Computed values

| compound | symmetry | case | method | remark | result |
|---|---|---|---|---|---|
| hexagonal Zn2CdS3 | P63mc | Au(Zn) (site 2 of 2), 1 out of 16 | DFT (LDA) | doubtful | total spin moment per cell 0.413 Bohr magnetons; maximum site-projected spin moment 0.099 Bohr magnetons |
| InAs | - | Mn(In), x_Mn = 25% | DFT (PBEsol) | - | total spin moment per cell 4 Bohr magnetons; maximum site-projected spin moment 3.542 Bohr magnetons |
| WMo2VS8 | P-6m2 | neutral O interstitial, 36-atom cell | HISS | - | total spin moment per cell 3.073 Bohr magnetons; maximum site-projected spin moment 1.157 Bohr magnetons |
| ScInGaN3 | C2 | neutral In vacancy (site 1 of 2), 36-atom cell | DFT (PBEsol) | doubtful: the moment doesn't fit the electron count, so bands are partly filled on this k-mesh | total spin moment per cell 0.828 Bohr magnetons; maximum site-projected spin moment 0.090 Bohr magnetons |
| orthorhombic Al3InPAs3 | Pmm2 | Mg(In), 1 out of 4 | r2SCAN+rVV10 | doubtful | total spin moment per cell 0.227 Bohr magnetons; maximum site-projected spin moment 0.074 Bohr magnetons |
| rhombohedral SnCaNa2Br6 | R3 | H(i)^0, 30-atom supercell | LAK | - | total spin moment per cell 1 Bohr magnetons; maximum site-projected spin moment 0.292 Bohr magnetons |
| rutile TiO2 | P42/mnm | Br substituting for O, 1 in 32 | DFT (PBEsol) | doubtful: the moment doesn't fit the electron count, so bands are partly filled on this k-mesh | total spin moment per cell 0.711 Bohr magnetons; maximum site-projected spin moment 0.096 Bohr magnetons |
| triclinic ReK3C4N4O2 | P-1 | V(O)^0, 28-atom supercell | vdW-DF2 | - | total spin moment per cell 2 Bohr magnetons; maximum site-projected spin moment 0.877 Bohr magnetons |
| orthorhombic MoBr3 | Pmmn | I(Br) (site 1 of 4), 1 out of 24 | r2SCAN+rVV10 | - | total spin moment per cell 0.000 Bohr magnetons; maximum site-projected spin moment 2.050 Bohr magnetons |
| cubic Al4Fe7Ge6 | Im-3m | Cu(Fe) (6-fold site), 1 out of 14 | DFT (PBEsol) | doubtful | total spin moment per cell 14.4 Bohr magnetons |
| rhombohedral CuLi4Cl5 | R3m | Pd(Li) (site 3 of 4), 1 out of 16 | DFT (r2SCAN) | - | total spin moment per cell 1 Bohr magnetons; maximum site-projected spin moment 0.555 Bohr magnetons |
| monoclinic Li4NCl | C2/m | Pb(Li) (6-fold site), -1.5% biaxial strain in the (10-10) plane (indexed on the ordered cell), 1 in 16 | DFT (PBEsol) | - | total spin moment per cell 1 Bohr magnetons; maximum site-projected spin moment 0.174 Bohr magnetons |
| stannite CdCu2SiTe4 | - | Sb(Cd), 1 out of 4 | DFT (LDA) | doubtful | total spin moment per cell 0.160 Bohr magnetons; maximum site-projected spin moment 0.084 Bohr magnetons |
| tetragonal WO3 | P4/ncc | Rh(W), x_Rh = 12.5% | DFT (PBEsol) | doubtful: the moment doesn't fit the electron count, so bands are partly filled on this k-mesh | total spin moment per cell 2.778 Bohr magnetons; maximum site-projected spin moment 0.897 Bohr magnetons |
| trigonal Mo2FeCsO8 | P-3 | V(Mo)^0, 36-atom supercell | DFT (r2SCAN) | not the ground state | total spin moment per cell 15 Bohr magnetons; maximum site-projected spin moment 4.032 Bohr magnetons |
| orthorhombic NbCa2N3 | Cmc21 | C(N) (5-fold site), x_C = 16.7% | r2SCAN+D3(BJ)-ATM | - | total spin moment per cell 1 Bohr magnetons; maximum site-projected spin moment 0.476 Bohr magnetons |